Calculated properties

Li2Pd7Pt7 (C2, #5)
functional: PET-OMat-S (machine-learned potential)
bulk modulus K: 172 GPa